First-principles data

Measurements on Cu2O (cubic, Pn-3m) find a formation enthalpy of -168.6 kJ/mol. According to r2SCAN+rVV10, Cu2O in Fd-3m, no. 227 has an enthalpy of formation of -0.21 eV/atom.

At the r2SCAN+U level, MnCu5O4 in Immm, no. 71 shows an enthalpy of formation of -0.78 eV/atom.

At the DFT-r2SCAN level, Al2NbTi2 in C2/m, no. 12 shows an enthalpy of formation of -0.37 eV/atom.

At the r2SCAN+U level, MoFe2O6 in Cc, no. 9 shows an enthalpy of formation of -1.74 eV/atom.